formula & space group & theory & calculated band gap [eV] \\
\hline
MoTeSe & P-6m2, #187 & HSE & 0.79 \\